First-principles data

r2SCAN+rVV10 gives C₇H₄N₂O₂Se [P2₁] an elastic stiffness C46 of -1.4 GPa. DFT-r2SCAN gives Zr2Ru5GeSi2 [P4/mbm] an elastic stiffness C11 of 350 GPa, an elastic stiffness C12 of 178 GPa, an elastic stiffness C13 of 159 GPa, an elastic stiffness C33 of 321 GPa, an elastic stiffness C44 of 102 GPa and an elastic stiffness C66 of 132 GPa. DFT-r2SCAN predicts that AuLu₂ [Pnma] has an elastic stiffness C11 of 106 GPa, an elastic stiffness C12 of 53.1 GPa, an elastic stiffness C13 of 62.4 GPa, an elastic stiffness C22 of 130 GPa, an elastic stiffness C23 of 60.3 GPa and an elastic stiffness C33 of 140 GPa. r2SCAN+rVV10 gives PSScSe₃ [P1̄] an elastic stiffness C45 of 0.7 GPa, an elastic stiffness C46 of -1.4 GPa and an elastic stiffness C56 of 2.3 GPa. DFT-r2SCAN gives LaNbO₆Sr₂ [C2/m] an elastic stiffness C46 of -10.9 GPa. DFT-r2SCAN predicts that C₆Yb [P6₃/mmc] has an elastic stiffness C11 of 763 GPa, an elastic stiffness C12 of 83.9 GPa, an elastic stiffness C13 of 51.1 GPa, an elastic stiffness C33 of 150 GPa and an elastic stiffness C44 of 27.8 GPa. DFT-r2SCAN gives CaYPd4Ga2 [P-6m2] an elastic stiffness C11 of 156 GPa, an elastic stiffness C12 of 91.0 GPa, an elastic stiffness C13 of 53.9 GPa, an elastic stiffness C33 of 104 GPa and an elastic stiffness C44 of 32.2 GPa. DFT-r2SCAN gives AuPd₄Sb [C2/m] an elastic stiffness C44 of 60.4 GPa, an elastic stiffness C55 of 30.8 GPa, an elastic stiffness C66 of 42.1 GPa, an elastic stiffness C15 of 20.4 GPa, an elastic stiffness C25 of 10.7 GPa and an elastic stiffness C35 of -15.6 GPa. r2SCAN+rVV10 gives MgZnTe2 [Cm] an elastic stiffness C44 of 15.4 GPa, an elastic stiffness C55 of 19.2 GPa, an elastic stiffness C66 of 14.7 GPa, an elastic stiffness C15 of 6.3 GPa, an elastic stiffness C25 of -2.6 GPa and an elastic stiffness C35 of -1.3 GPa. r2SCAN+rVV10 gives C₁₄H₂₄Cu₂O₁₈ [P1̄] an elastic stiffness C44 of 13.1 GPa, an elastic stiffness C55 of 14.6 GPa, an elastic stiffness C66 of 8.5 GPa, an elastic stiffness C14 of -1.2 GPa, an elastic stiffness C15 of -2.3 GPa and an elastic stiffness C16 of -3.0 GPa. r2SCAN+U predicts that potassium chromium(III) sulfate (KCr(SO₄)₂) [P3̄] has an elastic stiffness C11 of 97.2 GPa, an elastic stiffness C12 of 6.5 GPa, an elastic stiffness C13 of 16.6 GPa, an elastic stiffness C33 of 31.2 GPa, an elastic stiffness C44 of 25.0 GPa and an elastic stiffness C14 of 3.6 GPa. DFT-r2SCAN gives YMn2PN [Cmcm] an elastic stiffness C44 of 84.1 GPa, an elastic stiffness C55 of 99.6 GPa and an elastic stiffness C66 of 77.0 GPa. DFT-r2SCAN gives NSc₂Zn [Cmcm] an elastic stiffness C44 of 94.0 GPa, an elastic stiffness C55 of 92.8 GPa and an elastic stiffness C66 of 11.6 GPa. DFT-r2SCAN gives AlCr5Se8 [F-43m] an elastic stiffness C11 of 112 GPa, an elastic stiffness C12 of 59.9 GPa and an elastic stiffness C44 of 38.0 GPa. DFT-r2SCAN predicts that GaSc₆Zn₅ [Cmmm] has an elastic stiffness C44 of 76.9 GPa, an elastic stiffness C55 of 77.9 GPa and an elastic stiffness C66 of 26.1 GPa. DFT-r2SCAN predicts that Bi₄Rh₇S₄ [C2/m] has an elastic stiffness C44 of 18.0 GPa, an elastic stiffness C55 of 48.2 GPa, an elastic stiffness C66 of 27.5 GPa, an elastic stiffness C15 of -8.1 GPa, an elastic stiffness C25 of -4.7 GPa and an elastic stiffness C35 of -19.0 GPa. DFT-r2SCAN predicts that BaCaGeO₄ [P2₁/m] has an elastic stiffness C11 of 128 GPa, an elastic stiffness C12 of 26.4 GPa, an elastic stiffness C13 of 55.6 GPa, an elastic stiffness C22 of 90.0 GPa, an elastic stiffness C23 of 33.9 GPa and an elastic stiffness C33 of 161 GPa. r2SCAN+U predicts that Mg₂O₈V₃ [P6₃mc] has an elastic stiffness C11 of 304 GPa, an elastic stiffness C12 of 117 GPa, an elastic stiffness C13 of 92.6 GPa, an elastic stiffness C33 of 198 GPa and an elastic stiffness C44 of 50.2 GPa. DFT-r2SCAN predicts that Ti3NbAl2N2 [P3m1] has an elastic stiffness C11 of 324 GPa, an elastic stiffness C12 of 101 GPa, an elastic stiffness C13 of 101 GPa, an elastic stiffness C33 of 325 GPa, an elastic stiffness C44 of 139 GPa and an elastic stiffness C14 of -4.7 GPa. DFT-r2SCAN gives GeKS₅Ta [P1̄] an elastic stiffness C44 of 10.9 GPa, an elastic stiffness C55 of 17.9 GPa, an elastic stiffness C66 of 12.5 GPa, an elastic stiffness C14 of 2.1 GPa, an elastic stiffness C15 of -5.7 GPa and an elastic stiffness C16 of -2.0 GPa. DFT-r2SCAN predicts that Au₃Hf₃Ir₂ [P6̄2m] has an elastic stiffness C11 of 278 GPa, an elastic stiffness C12 of 144 GPa, an elastic stiffness C13 of 125 GPa, an elastic stiffness C33 of 251 GPa and an elastic stiffness C44 of 75.2 GPa. DFT-r2SCAN gives AlMnPt₆ [P4/mmm] an elastic stiffness C11 of 317 GPa, an elastic stiffness C12 of 194 GPa, an elastic stiffness C13 of 195 GPa, an elastic stiffness C33 of 322 GPa, an elastic stiffness C44 of 109 GPa and an elastic stiffness C66 of 107 GPa. DFT-r2SCAN gives Al₂CuPd₆ [Fmmm] an elastic stiffness C44 of 88.6 GPa, an elastic stiffness C55 of 58.9 GPa and an elastic stiffness C66 of 87.3 GPa. DFT-r2SCAN gives MgRhCuZn [Pmmm] an elastic stiffness C11 of 162 GPa, an elastic stiffness C12 of 124 GPa, an elastic stiffness C13 of 108 GPa, an elastic stiffness C22 of 196 GPa, an elastic stiffness C23 of 90.5 GPa and an elastic stiffness C33 of 188 GPa. DFT-r2SCAN gives Au₃In₂Sr₂ [Cmcm] an elastic stiffness C44 of 15.4 GPa, an elastic stiffness C55 of 38.3 GPa and an elastic stiffness C66 of 9.6 GPa. DFT-r2SCAN predicts that O₃PdSr₂ [Immm] has an elastic stiffness C11 of 149 GPa, an elastic stiffness C12 of 44.0 GPa, an elastic stiffness C13 of 56.1 GPa, an elastic stiffness C22 of 305 GPa, an elastic stiffness C23 of 59.5 GPa and an elastic stiffness C33 of 262 GPa. DFT-r2SCAN gives MgCr2Pd8 [C2/m] an elastic stiffness C46 of 1.8 GPa. DFT-r2SCAN predicts that Ni6PdPt [P4/mmm] has an elastic stiffness C11 of 284 GPa, an elastic stiffness C12 of 166 GPa, an elastic stiffness C13 of 166 GPa, an elastic stiffness C33 of 285 GPa, an elastic stiffness C44 of 110 GPa and an elastic stiffness C66 of 112 GPa. DFT-r2SCAN predicts that La3Al4Sn2 [C2/m] has an elastic stiffness C44 of 50.5 GPa, an elastic stiffness C55 of 40.5 GPa, an elastic stiffness C66 of 55.0 GPa, an elastic stiffness C15 of -16.8 GPa, an elastic stiffness C25 of -4.1 GPa and an elastic stiffness C35 of -15.0 GPa. DFT-r2SCAN predicts that Y2ScZr3N6 [C2/m] has an elastic stiffness C46 of 13.3 GPa. DFT-r2SCAN gives GdO₆RuSr₂ [P2₁/c] an elastic stiffness C46 of 5.8 GPa. r2SCAN+rVV10 gives arsenic(III) selenide (As₂Se₃) [C2/m] an elastic stiffness C46 of 3.4 GPa.